Simulation summary

Formula  Space group  Case  Theory  Remark  Result
InAs  F-43m  perfect 60° dislocation, Burgers vector 1/2⟨110⟩, line along ⟨110⟩, glide plane (111), core structure: glide set, with a 5/7 ring and a single period, dipole array with cores 21 Å apart  r2SCAN  not checked against measurements  lowest Voronoi volume change per atom with respect to the bulk, In core -5.4 %; maximum Voronoi volumetric strain of an atom at the In core, relative to bulk 20.5 %
V  Im-3m  71° mixed dislocation with Burgers vector 1/2⟨111⟩, dislocation with b = 1/2⟨111⟩ lying along ⟨111⟩ in the (110) slip plane, periodic dipole model, 21 Å between cores  PBEsol  not checked against measurements  (ΔV/V_bulk)_min of the atomic Voronoi cells at the core -5.4 %; maximum Voronoi volumetric strain of an atom in the core, relative to bulk 9.1 %; edge-component core width (25%–75% of the slip) 5.5 angstrom
BAs  F-43m  interstitial-type Frank partial dislocation, (111) stacking fault bounded by 1/3⟨111⟩ partials running along ⟨110⟩, minimum-energy core found, arrayed dipoles with a core-to-core spacing of 17 Å  r2SCAN  not checked against measurements  lowest Voronoi volume change per atom with respect to the bulk, As core -12.7 %; maximum Voronoi volumetric strain of an atom at the As core, relative to bulk 18.9 %
InN  P6_3mc  90° Shockley partial dislocation on the basal plane, Burgers vector 1/3⟨1-100⟩, line along ⟨11-20⟩, glide plane (0001), core structure: glide set, with the double-period reconstruction, dipole array with cores 17 Å apart  r2SCAN  not checked against measurements  lowest Voronoi volume change per atom with respect to the bulk, In core -3.1 %; maximum Voronoi volumetric strain of an atom at the In core, relative to bulk 18.8 %